Simulation summary

With r²SCAN, we obtain for a (001) slab of Cr5Se8 (C2/m) (top layer 2 Se, then 3 Cr) a work function of 5.5 eV.
Calculations on the (100) surface of Sc3P (Pnma) (ending in half a plane of Sc over Sc) with r²SCAN yield a work function of 3.2 eV.
With r²SCAN, we obtain for a (0001) slab of Mg2La (P63/mmc) (top layer half a layer of Mg, then La) a work function of 2.8 eV.
With r²SCAN, we obtain for a (100) slab of Ga9Pt2Y3 (Immm) (top layer Ga9Pt2Y3, then Ga9Pt2Y3) a work function of 4.1 eV.